Crystal  Symmetry  Theory  Reflectivity at 450 nm [%]  Reflectivity at 550 nm [%]  Reflectivity at 633 nm [%]  Reflectivity at 650 nm [%]
Mg2Ir5ZnP2  P4/mbm  r²SCAN  50  56  57  57
orthorhombic BaLaMg₁₀  Pmmm, No. 47  r²SCAN  68  66  68  69
tetragonal V₄Mo₃Pd  P4/mmm, No. 123  r²SCAN  60  63  66  68
monoclinic PdBiAs₂  C2/m, No. 12  r²SCAN  57  56  55  55